Calculated properties

The (101) facet of D1a WNi4 (9.0 Å thick) was studied in r2SCAN+rVV10, where its theoretical bandgap equals 0.0 eV.
Within r2SCAN+SOC, the (100) facet of BaMgAg [P4/nmm] (11.7 Å thick) (remark: doubtful) is found to have a density of states within about 0.2 eV of the Fermi energy of 0.732 states/eV per atom.
The point defect Co_Al in 211 MAX phase Ta2AlC (1-in-8 replacement) was studied in r²SCAN, where its ΔE_sub equals 1.4 eV.
The point defect Cl_Se (site 2 of 4) in ordered W0.25Mo0.75Se2 [P-6m2] (12.5% Cl-doped) was studied in DD-RSH-CAM (remark: doubtful: the moment doesn't fit the electron count, so bands are partly filled on this k-mesh), where its theoretical E_gap (HOMO-LUMO) equals 0.000 eV, its net magnetic moment of the simulation cell (spin only) equals 0.600 μ_B and its largest atomic spin magnetic moment equals 0.528 μ_B.
rocksalt HfN was studied in r²SCAN, where its density of states within about 0.4 eV of the Fermi energy equals 0.301 states/eV per atom, its Hill shear modulus equals 164.9 GPa, its E_VRH equals 414.4 GPa, its elastic constant C11 equals 609.4 GPa, its elastic constant C12 equals 120.5 GPa and its elastic constant C44 equals 126.1 GPa. As measured, HfN (Fm-3m) has a shear modulus of 174 GPa (rock salt), a Young's modulus of 498 GPa (rock salt, orientation average from single-crystal elastic constants), a C11 of 679 GPa (rock salt), a C12 of 119 GPa (rock salt) and a C44 of 150 GPa (rock salt).
Within HSE06, the point defect P_N in CuNO3 [R-3c] (1-in-8 replacement) is found to have a theoretical widest DOS gap near the Fermi level E_F of 1.366 eV and a theoretical E_gap (HOMO-LUMO) of 1.366 eV.
Within GGA-PBEsol, the point defect Hg_Al in AuAlS2 [C2/c] (25% Hg-doped) is found to have a theoretical widest DOS gap near the Fermi level E_F of 0.370 eV and a theoretical E_gap (HOMO-LUMO) of 0.000 eV.
Within r²SCAN, Pb3S2Se [P2_1/m] is found to have a lattice parameter a of 7.401 angstrom, a cell length b of 4.272 angstrom, a cell length c of 10.47 angstrom, a ρ_calc of 7.672 g/cm³, a mean distance to the closest neighbouring atom of 3.004 angstrom and a β angle of the conventional unit cell of 90.06 deg.
I substituting for Te (site 3 of 4) in HfSnTe4 [P3m1] (1 in 16) was studied in r2SCAN+D3(BJ), where its lattice parameter a equals 4.048 angstrom, its cell length c equals 13.62 angstrom, its average bond length at the dopant site (3 nearest neighbors) equals 3.012 angstrom and its volume change per atom equals 0.097 %.
Within r²SCAN, the neutral point defect Ag_Te (next to 4 Ni) in AgNi5Te8 [I-4m2] (28-atom host supercell) is found to have a density of states within about 0.4 eV of the Fermi energy of 0.559 states/eV per atom.
Within r²SCAN, the (110) facet of SnGe2 [Cmcm] (H-passivated thin film, t = 8.2 Å) is found to have an E_vac − E_VBM of 4.8 eV.
The (101) surface of RbCaCl3 [P4/mbm] (4.4 Å film) was studied in GGA-PBEsol, where its E_vac − E_VBM equals 6.9 eV.
The neutral point defect V_Au in Ta3Au2 [I4/mmm] (25-atom simulation cell, Ta-rich chemical potentials) was studied in r²SCAN, where its formation enthalpy equals 1.4 eV.
Within rVV10, the neutral point defect V_Se (site 2 of 5) in HfPt3Se5Te3 [P3m1] (vs. pure elements, 36 atoms/cell) is found to have a formation enthalpy of 1.7 eV.
The neutral point defect H_i in Y3PtAuAgIn3 [P3] (27-atom host supercell) was studied in optPBE-vdW, where its density of states within about 0.4 eV of the Fermi energy equals 0.394 states/eV per atom.
The point defect Se_Po in Cd2SPo [I-42d] (1-in-8 replacement) was studied in r²SCAN, where its lattice parameter a equals 6.310 angstrom, its cell length c equals 12.35 angstrom, its average bond length at the dopant site (4 nearest neighbors) equals 2.705 angstrom and its volume change per atom equals -1.780 %.